{"formula": "Ga3Al3Sb5P", "sg": "#8", "xc": "PET-OMAD-S (machine-learned potential)", "G_H [GPa]": 28.52, "E_Hill [GPa]": 72.52, "largest normal-mode wavenumber at the simulation cell's Brillouin-zone center [cm-1]": 385.3, "energy relative to the composition-weighted average of GaAlP2 and GaAlSb2 in their Cm forms [meV/atom]": 33.05, "Poisson's ratio (Hill)": 0.272, "empirically predicted hardness H_V [GPa]": 4.306}
{"formula": "Ag10P2S8ICl3", "sg": "Cm", "xc": "PBEsol", "cell volume per atom [Å3/atom]": 21.1}